Simulation summary

PBEsol on HSE06 geometries run on monoclinic HfO2 [P21/c, no. 14], Al-on-Hf substitution next to a Li interstitial defect, charge +1, spin 1/2, about C1 symmetry, nucleus: Hf with 7 O at 2.06 to 2.21 Å, 3.19 Å from the atom with the most spin (remark: the isotropic part lacks core polarization) finished: ¹⁷⁷Hf Fermi contact hyperfine interaction = -7.60 MHz, dipolar ¹⁷⁷Hf hyperfine coupling constant T (A∥ = a_iso + 2T) = -0.33 MHz